Calculated properties

(101)-oriented α-cristobalite SiO2 with 4.9 single surface silanol groups per square nanometer, etch step (*CH2)SiF2(CH3) + HCl(g) → *CH3 + SiClF2(CH3)(g) (HCl breaking the last Si-C back bond), simulation cell of 1.63 nm² by HSE06-D3(BJ)//r2SCAN+rVV10 with a ωB97M-V cluster correction (remark: r2SCAN+rVV10 missed its lab check on barriers) => energy barrier from the adsorbed reactants to the transition state 1.92 eV, relative TS energy (separated reactants = 0) 1.47 eV, reverse barrier from the adsorbed products 2.47 eV
Si(100)-(2×1), with one NH2 and one H on each dimer, and every NH2 on the same side of the row, etch step (*Si)2(*SiH)Si(NH2) + HF(g) → (*Si)2(*SiH)SiF + NH3(g) (HF replacing NH2), 1.18 nm² cell by rev-vdW-DF2//r2SCAN+rVV10 (remark: r2SCAN+rVV10 missed its lab check on barriers) => energy barrier from the adsorbed reactants to the transition state 0.33 eV, relative TS energy (separated reactants = 0) -0.44 eV, reverse barrier from the adsorbed products 0.67 eV
H-terminated Si(001)-(2×1), reaction Ge2H6(g) + H* → GeH3* + GeH4(g) (exchange with a surface group; the molecule's Ge atom gives one of its own H atoms to the leaving group, and takes the surface's) at a surface Ge atom next to Si, A = 2.36 nm² per surface cell by HSE06-D3(BJ)//r2SCAN+rVV10 (remark: not checked against measurements) => activation barrier from the adsorbed state 1.69 eV, saddle-point energy relative to the separated reactants 1.16 eV, reverse barrier from the adsorbed products 1.85 eV, overall kinetic barrier for reaction and desorption (largest cumulative climb between any state and a later one) 1.69 eV
a-Si3N4 with an areal density of 4.3 per nm² for NH2 and 4.3 per nm² for NH, reaction N-H* + Hf(NMe2)4 → N-Hf(NMe2)3* + HNMe2 (Hf(NMe2)4 = tetrakis(dimethylamido)hafnium), A = 1.16 nm² per cell by rev-vdW-DF2//r2SCAN+rVV10 (remark: r2SCAN+rVV10 missed its lab check on barriers; crowded by its periodic images; its edge-sharing tetrahedra may be unusually reactive; one patch of a glass that a learned potential made; the adsorbed molecule has a nearly broken bond; the slab has a lower form) => Ea from the adsorbed state 0.35 eV